First-principles data

When a freestanding (110)-oriented rutile SnO2 (P42/mnm) film 6 cation layers thick (bare 2×1 supercell of 43 Å² with 1 Ti substituting for Sn, dopants in cation layer 2 from the surface) is calculated with r2SCAN+rVV10 (remark: not checked against measurements), the mean CN_eff(Ti) is 5.9, the average Ti bond length is 1.981 Å, the average atoms-in-molecules (AIM) charge on titanium is 2.40 e and the mean change of the bond vectors well away from the dopants is 0.00 Å.

When a slab model of the orthorhombic Pca21 Hf0.5Zr0.5O2 (111) surface (free-standing, 6 cation layers) (polar axis c, Hf and Zr in alternate planes, with 1 × (OH⁻ added on the positive face and H⁺ added on the negative face), doped with 1 Ti for Hf per 45 Å² cell, dopants in the outermost cation layer at the polarization's positive face) is calculated with r2SCAN+rVV10 (remark: not checked against measurements), the mean CN_eff(Ti) is 4.5, the average Ti bond length is 1.914 Å, the average atoms-in-molecules (AIM) charge on titanium is 2.27 e and the mean change of the bond vectors well away from the dopants is 0.00 Å.